LaYGeMoO8 (I-4) | r2SCAN+D3(BJ) (remark: doubtful: the cell and its end members may not have kept one structure) | energy of mixing ΔE$_{mix}$ (reference states: La$_2$GeMoO$_8$ and Y$_2$GeMoO$_8$, both in space group I$\bar{4}$) 13.80 meV atom⁻¹